DFT results

formula	theory	remark	d(C–C) at the saddle point for the bond being cleaved [angstrom]	rigid-slab imaginary frequency at the first-order saddle point, given as a positive number [cm-1]	Q_ads^TS (Bader, net) [e]	change in forward activation energy on including zero-point energy [eV]
CCHCCCH(C)O* fragmentation step giving CCHCC* + CCHO* on an Ru(101̄5) slab	rev-vdW-DF2	-	1.95	526	-2.15	-0.07
CC(CF₃)O(a) → CF₃CO(a) + C(a) on the iridium (211) surface	rev-vdW-DF2	-	2.24	290	-0.87	-0.05
the reaction CH2CH* → CH2* + CH* on Si-terminated ZrSi2(021) (axes c < a < b)	rev-vdW-DF2	-	2.12	302	-1.97	-0.11
CHCHCHCHC(a) → CHCHCHC(a) + CH(a), TiN(100), N/Ti termination	rev-vdW-DF2	-	2.19	105	-0.64	-0.06
CHCH(C)O(a) → CHCHO(a) + C(a) on the rhodium (211) surface	rev-vdW-DF2	-	2.07	358	-0.80	-0.04
the reaction CH3CH* → CH3* + CH* on Al/Ir-terminated IrAl(110)	rev-vdW-DF2	-	2.21	327	-0.90	-0.08
C₂H₄(ads) → 2 CH₂(ads) on NiSi₂(111) with Si termination	rev-vdW-DF2	the barrier may be too low, as DFT didn't follow the whole path	2.28	153	-1.48	-0.08
CHCCH* fragmentation step giving CHC* + CH* on an W(110) slab	rev-vdW-DF2	-	1.91	412	-2.02	-0.05